crystal; system; functional; remark; energy of the molecule beside the bond before it reacts (relative to the free gas and the empty glass) [eV]
amorphous SiOCN with 11 at.% H (Si40O40N18C10H14 model); reaction Si-C + CH3OH → Si-OCH3 + H-C of one molecule with one Si-C bond, at one 1.88 Å bond picked as typical, with the attacked Si bonded to 2 O, 1 N and 1 C, and the leaving C to 2 H and 2 Si at angles of 106°, 106° and 129° to the bond; rev-vdW-DF2 on r2SCAN+rVV10 geometries; "not checked against measurements; the glass is a bond-switching model"; 0.14
InGaZnO4 in the amorphous state; reaction Zn-O + NH3 → Zn-NH2 + H-O of one molecule with one Zn-O bond, at one 1.97 Å bond picked as typical, with the attacked Zn bonded to 5 O, and the leaving O to 1 Ga, 1 Zn and 1 In at angles of 99° and 126° to the bond; PBE0-D3(BJ) on r2SCAN+rVV10 geometries; "not checked against measurements; a learned potential made the glass; other bonds change too; the search is unsure in glasses with a metal"; 0.72